First-principles data

PbO, 2D slab, uniaxial strain of +3% in the sheet plane, transverse to the shortest primitive vector, no Poisson relaxation by HSE06@PBE => electron affinity 1.93 eV
GaTe, sheet by DFT (LDA) => electron affinity 3.98 eV
Zr3SnS8, sheet by optB86b-vdW => electron affinity 6.58 eV
Mo3S4Te2, 2D slab, uniaxial ε = +0.8% along the shortest lattice translation by PBE0@PBE (remark: doubtful) => electron affinity 2.69 eV
InBi2Sb3S9, 2D slab by r²SCAN+rVV10 (remark: doubtful) => electron affinity 4.81 eV
ordered As2S1.5Te1.5, 2D slab by DFT-r2SCAN => electron affinity 4.65 eV
MoSe2, sheet by DFT-r2SCAN => electron affinity 4.04 eV
BiScSb2Se2Te4, 2D slab by DFT-HSE06 (remark: doubtful) => electron affinity 4.47 eV
Hf2Se3S, sheet, +1.6% uniaxial strain along a shortest lattice vector, other dimensions held by PBE0@PBE => electron affinity 4.37 eV
GeInSbTe4, 2D slab by LAK (remark: doubtful) => electron affinity 4.81 eV
BiSbS3, sheet by HSE06@PBE => electron affinity 5.11 eV
VSeTe, 2D slab, -1% in-plane biaxial strain by DFT-PBE => electron affinity 5.04 eV
WS2, 2D slab by DFT-PBEsol => electron affinity 3.80 eV
ordered W0.5Mo0.5Se2, 2D slab, +1% in-plane biaxial strain by DFT-PBEsol => electron affinity 3.82 eV
GeS2, 2D slab, +0.8% in-plane biaxial strain by DFT-HSE06 => electron affinity 4.03 eV
InSe, 2D slab by DFT-PBE => electron affinity 4.64 eV
LaOBiS2, 2D slab, +2% in-plane biaxial strain by r²SCAN+rVV10 => electron affinity 4.39 eV
MnPS3, 2D slab, at the lattice parameters of MnPSe3 by DFT-HSE06 => electron affinity 4.37 eV
PbSn3S2Se2, 2D slab, +1.5% in-plane biaxial strain by DFT-PBE (remark: doubtful) => electron affinity 3.09 eV
In3Al2GaSe6, sheet by PBE0@PBE (remark: doubtful) => electron affinity 3.62 eV
GeBr2, 2D slab by revPBE => electron affinity 4.23 eV
In4Te2SeS, sheet, +1.5% uniaxial strain along a shortest lattice vector, other dimensions held by DFT-PBE (remark: doubtful) => electron affinity 4.36 eV
BiSbI6, 2D slab by DFT-PBEsol => electron affinity 3.93 eV
Bi2OTe2, sheet by DFT-PBE => electron affinity 4.51 eV